Calculated properties

DFT-r2SCAN predicts that monoclinic Np₂Pu₃NbN₆ in C2/m, monoclinic has an electronic density of states N(EF) with SO coupling of 0.45 per eV per atom.